{"formula": "silver nickel fluoride AgNiF4", "sg": "P2_1/c, #14", "case": "↑↑↓↓", "xc": "hybrid DFT (HSE06)", "largest atomic spin magnetic moment [μB]": 1.786}
{"formula": "MgCd2Sc6Ga3", "sg": "C2/m", "xc": "DFT-PBEsol", "bulk modulus K [GPa]": 77}
{"formula": "Sc4PSeS2", "sg": "P2/m, #10", "case": "+2% (100) biaxial strain", "xc": "MS1", "D(E) averaged from about 0.2 eV below to about 0.2 eV above EF [states/eV per atom]": 0.432}
{"formula": "MgPb4S4Se", "sg": "R3m", "xc": "DFT (r2SCAN)", "enthalpy of formation [eV per atom]": -0.82}
{"formula": "indium scandium oxide InScO3", "sg": "R3m, #160", "xc": "DFT (LDA)", "remark": "doubtful: it includes the strain energy of another functional's geometry", "enthalpy of formation [eV per atom]": -2.81}
{"formula": "beta-V2Zn2O7", "xc": "LAK", "remark": "doubtful: it includes the strain energy of another functional's geometry", "enthalpy of formation [eV per atom]": -2.36}
{"formula": "Cd2GeSe4", "sg": "I-42m, #121", "xc": "DFT (r2SCAN)", "electron effective mass m* [mₑ]": 0.19}
{"formula": "Hf4GaGeC2", "sg": "P-6m2", "xc": "DFT (r2SCAN)", "unit-cell parameter a [Å]": 3.290, "cell parameter along the c axis [Å]": 13.66, "ρ [g/cm³]": 11.41, "avg. NN distance rNN [Å]": 2.425}